reaction TaCl* → Ta* + Cl* on N-terminated ε-TaN(10-11) by rev-vdW-DF2 => d(Ta–Cl) at the transition state for the bond being cleaved 3.13 angstrom, magnitude of the imaginary frequency at the transition state in the rigid-slab approximation 78 cm^-1, Q_ads^TS (Bader, net) 0.31 e, ΔE_ZPE‡ for the forward reaction -0.01 eV